DFT results

The reaction O-H* + MoO2Cl2 → O-MoO2Cl* + HCl at a full inhibitor layer of methanethiol (bound by MeSH + OH* → CH3S* + H2O; 4.5 per nm²), less one molecule per cell, on amorphous Al2O3 surface bearing 7.2 OH groups per nm² (lateral cell area: 1.11 nm²) was studied in r2SCAN+rVV10 (remark: an unconfirmed saddle; one patch of a glass that a learned potential made; the slab has a lower form), where its reacting H-Cl distance at the transition state equals 1.76 Å, its reacting Mo-O distance at the transition state equals 2.00 Å, its reacting O-H distance at the transition state equals 1.06 Å and its reacting Mo-Cl distance at the transition state equals 3.25 Å.

The reaction O-H* + MoCl5 → O-MoCl4* + HCl at a full inhibitor layer of butyl(dimethylamino)dimethylsilane (bound by SiMe2(nBu)(NMe2) + H* → SiC6H15* + C2H7N; 2.1 per nm²), less one molecule per cell, on amorphous SiO2 with 4.1 OH per nm² (1.45 nm² cell) was studied in r2SCAN+rVV10 (remark: one patch of a glass that a learned potential made; the slab has a lower form), where its reacting H-Cl distance at the transition state equals 1.47 Å, its reacting Mo-O distance at the transition state equals 2.03 Å, its reacting O-H distance at the transition state equals 1.30 Å and its reacting Mo-Cl distance at the transition state equals 2.71 Å.

The reaction [C4H10O3Si]H* + MoO2Cl2 → [C4H10O3Si]MoO2Cl* + HCl at a full inhibitor layer of butyltrihydroxysilane (bound by Si(nBu)(OH)3 + NH2* → SiC4H11O3* + NH3; 3.4 per nm²), less one molecule per cell, on amorphous Si3N4 with surface densities of 4.3 NH2 and 4.3 NH per nm² (lateral cell area: 1.16 nm²) was studied in r2SCAN+rVV10 (remark: one patch of a glass that a learned potential made; the reference layer relaxed to a lower form; the slab has a lower form), where its reacting H-Cl distance at the transition state equals 1.47 Å, its reacting Mo-O distance at the transition state equals 1.96 Å, its reacting O-H distance at the transition state equals 1.30 Å and its reacting Mo-Cl distance at the transition state equals 2.82 Å.